- Ca2Bi (space group I4/mmm): hybrid DFT (HSE06) calculated Eg (direct) 0.69 eV, calculated band-gap energy (incl. SOC) 0.45 eV, calculated minimum direct band gap with spin-orbit coupling 0.70 eV
- Fr2HgCl4 (space group I4/mmm): r2SCAN+rVV10 calculated Eg (direct) 3.06 eV, calculated band-gap energy (incl. SOC) 1.81 eV, calculated minimum direct band gap with spin-orbit coupling 2.97 eV
- CsRbMoO4 (space group P21/m): hybrid DFT (HSE06) calculated Eg (direct) 6.13 eV, calculated band-gap energy (incl. SOC) 6.12 eV
- MnGaAlSe4 (space group I-4, tetragonal): GW (G0W0 from r2SCAN) calculated Eg (direct) 3.49 eV, calculated band-gap energy (incl. SOC) 3.41 eV, QP weight at the VBM 0.76, Z factor at the conduction band edge 0.75